First-principles data

FeCuAl [P4/nmm], spins up-up-down-down | DFT-PBEsol (remark: doubtful) | relative energy ΔE (FM start = 0): 134.1 meV per Fe atom
MgFeSn [P4/nmm], uudd state | PBEsol+SOC (remark: doubtful) | relative energy ΔE (FM start = 0): 33.19 meV per Fe atom
Mg2FeO4 [Cmmm], magnetic moments in a 120° spiral | DFT (LDA) (remark: doubtful: the smearing may have much effect on the result) | relative energy ΔE (FM start = 0): 4.162 meV per Fe atom
FeBi2 [I4/mcm], AFM ↑↓↑↓ | DFT-PBEsol (remark: doubtful) | relative energy ΔE (FM start = 0): 208.6 meV per Fe atom
HfFe2 [Fd-3m], spins up-up-down-down | r²SCAN+SOC (remark: doubtful) | relative energy ΔE (FM start = 0): 344.6 meV per Fe atom
KFeO3 [Pm-3m], magnetic moments in a 120° spiral | hybrid DFT (HSE06) (remark: doubtful) | relative energy ΔE (FM start = 0): 516.1 meV per Fe atom
dibarium ferrite [P4/mmm], uudd state | PBEsol+U (remark: doubtful) | relative energy ΔE (FM start = 0): -115.8 meV per Fe atom
ZrFeOs2B2 [Cmmm], ↑↑↓ | DFT (r2SCAN) (remark: doubtful) | relative energy ΔE (FM start = 0): 23.24 meV per Fe atom